First-principles data

Al3Ti [I4/mmm], randomly placed Al atoms on Ti sites, D022 structure, 12.0 per 100 lattice sites, or 48% of the Ti sites, atoms at rest, averaged over directions by LDA + Kubo-Greenwood on PBEsol geometries (remark: not checked against measurements; a cell changed shape, which a film might not allow) → electrical resistivity in the T → 0 limit 82.4 μΩ cm, ρ_res/c (c = defect concentration) 6.9 μΩ cm per % of sites
Cu [Fm-3m], randomly placed interstitial N atoms, 5.8 per 100 lattice sites, atoms at rest, averaged over directions by r²SCAN + Kubo-Greenwood on PBEsol geometries (remark: not checked against measurements) → electrical resistivity in the T → 0 limit 60.9 μΩ cm, ρ_res/c (c = defect concentration) 11 μΩ cm per % of sites
WC [P-6m2, #187], random substitution of tungsten by silicon, 6% of W sites, equivalent to 2.9 per 100 total lattice sites, no thermal vibrations, isotropic average by r²SCAN + Kubo-Greenwood on PBEsol geometries (remark: not checked against measurements) → electrical resistivity in the T → 0 limit 244 μΩ cm, ρ_res/c (c = defect concentration) 83 μΩ cm per % of sites
TaN [P-6m2, #187], vacancies created by randomly removing N atoms, 12% of N sites, equivalent to 5.9 per 100 total lattice sites, no thermal vibrations, isotropic average by r²SCAN + Kubo-Greenwood on PBEsol geometries (remark: not checked against measurements; over 15% unsure, as the sampled cells differ; unreliable and perhaps mostly an artifact, as the method gives even the perfect crystal a sizable resistivity; the host has few or slow carriers, so it may be off severalfold) → electrical resistivity in the T → 0 limit 765 μΩ cm, ρ_res/c (c = defect concentration) 130 μΩ cm per % of sites
CoSi [P213, #198], N atoms dispersed at random in the lattice interstices, concentration of 6.2 per 100 host sites, no thermal vibrations, isotropic average by LDA + Kubo-Greenwood on PBEsol geometries (remark: not checked against measurements; unreliable and perhaps mostly an artifact, as the method gives even the perfect crystal a sizable resistivity; the host has few or slow carriers, so it may be off severalfold; run without spin, though such a defect may be magnetic) → electrical resistivity in the T → 0 limit 397 μΩ cm, ρ_res/c (c = defect concentration) 64 μΩ cm per % of sites
IrSi [Pnma, #62], vacancies created by randomly removing Ir atoms, 24% of Ir sites, equivalent to 12.0 per 100 total lattice sites, no thermal vibrations, isotropic average by r²SCAN + Kubo-Greenwood on PBEsol geometries (remark: not checked against measurements; over 15% unsure, as the sampled cells differ; the true value may be far higher, owing to localization; part may come from the host's own distortion; a cell changed shape, which a film might not allow) → electrical resistivity in the T → 0 limit 635 μΩ cm, ρ_res/c (c = defect concentration) 53 μΩ cm per % of sites
Ni2Al3 [P-3m1, #164], random substitution of nickel by aluminum, 8% of Ni sites, equivalent to 3.0 per 100 total lattice sites, no thermal vibrations, isotropic average by PBEsol + Kubo-Greenwood (remark: not checked against measurements; the extrapolation to zero broadening is over 20% unsure) → electrical resistivity in the T → 0 limit 15.5 μΩ cm, ρ_res/c (c = defect concentration) 5.2 μΩ cm per % of sites
Mo3Al [Pm-3n], randomly placed Al vacancies, 6.2 per 100 lattice sites, or 25% of the Al sites, atoms at rest, averaged over directions by r²SCAN + Kubo-Greenwood on PBEsol geometries (remark: not checked against measurements) → electrical resistivity in the T → 0 limit 80.4 μΩ cm, ρ_res/c (c = defect concentration) 13 μΩ cm per % of sites
ZrAl [Cmcm, #63], chemical (antisite) disorder, degree of long-range order η = 0.75, 1 for perfect order, 0 for a random alloy, no lattice vibrations, isotropic average by r²SCAN + Kubo-Greenwood on PBEsol geometries (remark: not checked against measurements; a cell changed shape, which a film might not allow) → electrical resistivity in the T → 0 limit 171 μΩ cm
RuAl [Pm-3m, #221], N atoms dispersed at random in the lattice interstices, concentration of 2.8 per 100 host sites, no thermal vibrations, isotropic average by r²SCAN + Kubo-Greenwood on PBEsol geometries (remark: not checked against measurements) → electrical resistivity in the T → 0 limit 10.9 μΩ cm, ρ_res/c (c = defect concentration) 3.9 μΩ cm per % of sites
Co [P63/mmc, #194], H atoms dispersed at random in the lattice interstices, 12.0 for every 100 sites of the host lattice, starting from ferromagnetic order, stationary atoms, mean over transport directions, conductivities of both spins summed by PBEsol + Kubo-Greenwood (remark: not checked against measurements; the extrapolation to zero broadening is over 20% unsure; spin mixing could raise it; functionals differ widely on it) → electrical resistivity in the T → 0 limit 9.4 μΩ cm, ρ_res/c (c = defect concentration) 0.78 μΩ cm per % of sites
OsAl [Pm-3m, #221], vacancies created by randomly removing Os atoms, 12% of Os sites, equivalent to 6.1 per 100 total lattice sites, no thermal vibrations, isotropic average by PBEsol + Kubo-Greenwood (remark: not checked against measurements; spin-orbit coupling, which is left out, would probably raise it) → electrical resistivity in the T → 0 limit 47.4 μΩ cm, ρ_res/c (c = defect concentration) 7.7 μΩ cm per % of sites
a-TiSi, quenched from the liquid, stationary atoms by r²SCAN + Kubo-Greenwood on PBEsol geometries (remark: this method missed its lab check on glasses; a learned potential made the glass) → residual (temperature-independent) part of the resistivity 203 μΩ cm
NbSi2 [P6222, #180], random substitution of silicon by niobium, 9% of Si sites, equivalent to 5.8 per 100 total lattice sites, no thermal vibrations, isotropic average by PBEsol + Kubo-Greenwood (remark: not checked against measurements) → electrical resistivity in the T → 0 limit 181 μΩ cm, ρ_res/c (c = defect concentration) 31 μΩ cm per % of sites
Pt2Si [I4/mmm, #139], vacancies created by randomly removing Pt atoms, 9% of Pt sites, equivalent to 6.1 per 100 total lattice sites, no thermal vibrations, isotropic average by PBEsol + Kubo-Greenwood (remark: not checked against measurements; spin-orbit coupling, which is left out, would probably raise it; even the perfect host changes shape in PBEsol, so it may not keep this structure) → electrical resistivity in the T → 0 limit 47.7 μΩ cm, ρ_res/c (c = defect concentration) 7.9 μΩ cm per % of sites
Al3Li [Pm-3m], randomly placed Al atoms on Li sites, 5.8 per 100 lattice sites, or 23% of the Li sites, atoms at rest, averaged over directions by LDA + Kubo-Greenwood on PBEsol geometries (remark: not checked against measurements) → electrical resistivity in the T → 0 limit 8.2 μΩ cm, ρ_res/c (c = defect concentration) 1.4 μΩ cm per % of sites